First-principles data

trigonal ordered Mg0.5Hg0.5Se0.75Te0.25 in P3m1; r2SCAN+rVV10; volume: 29 Å^3/atom
cubic VMnFeSn in F-43m; AM05; density of states N(E) averaged over approximately E_F ± 0.2 eV: 0.279 states/eV per atom; average v_F: 2.161 10⁵ m/s